| crystal | symmetry | theory | shear modulus [GPa] | Young's modulus [GPa] |
|---|---|---|---|---|
| MoCr2Si6 | I4/mmm | r2SCAN meta-GGA | 191 | 441 |